Within DFT (PBEsol), AgCuZnGeTe4 (I-4, tetragonal) is found to have an elastic stiffness constant C33 of 67.89 GPa, an elastic stiffness constant C44 of 27.25 GPa, a ν_VRH of 0.337, a polycrystalline longitudinal sound velocity of 3.591 km s⁻¹, a shear sound speed (polycrystalline) of 1.782 km s⁻¹ and an elastic-constant Debye temperature TD of 195.8 K.